HSE06@PBE gives a neutral S vacancy in RbInS2 in I4/mcm (32-atom cell) a calculated largest eigenvalue gap in the neighborhood of the Fermi level of 2.174 eV and a calculated ε(lowest unoccupied) − ε(highest occupied) of 2.174 eV.
PW91 gives the (010) surface plane of In₂GaAl₂As₅ in #8 (film thickness 6.2 Å) an electron affinity of 4.69 eV.
GGA-PBE gives In substituting for Sc in Na3ScCl6 in P21/c (1 in 4) an a-axis length of 6.797 Å, a b of 7.217 Å, a lattice constant c of 12.16 Å, a ⟨d⟩ from the doped site to its 6 NNs of 2.555 Å and a ΔV_atom/V_atom of 0.569 %.
GGA-PBEsol predicts that a (110) film of MnO (about 9 Å thick) (remark: not the ground state) has a net spin moment of 2.35 Bohr magnetons per atom.
GGA-PBEsol gives the (100) surface plane of CoNiSi₄ in #59 (film thickness 5.7 Å) an E_surf of 1.86 J m-2.
HSEsol gives the (11-20) surface of alpha-GeTe in R3m (4.2 Å film) a calculated min. direct gap of 1.216 eV.
PET-OMAD-S (machine-learned potential) gives the (001) surface of PdSn in Pnma (9.4 Å film) an E_surf of 1.01 J m-2.
r2SCAN+D3(BJ) predicts that the (100) surface plane of zircon-type ThGeO₄ (film thickness 10.9 Å) has an electron affinity of 2.90 eV.